DFT results

normal spinel MgAl2O4, platinum substituting for magnesium by r²SCAN (remark: the spin is unsure) -> local moment on the Pt atom (charge +3, in its PAW sphere) 0.38 μB, local moment on the Pt atom (charge +2, in its PAW sphere) 1.07 μB, local moment on the Pt atom (charge +1, in its PAW sphere) 1.75 μB, local moment on the Pt atom (charge 0, in its PAW sphere) 1.33 μB, local moment on the Pt atom (charge -1, in its PAW sphere) 0.67 μB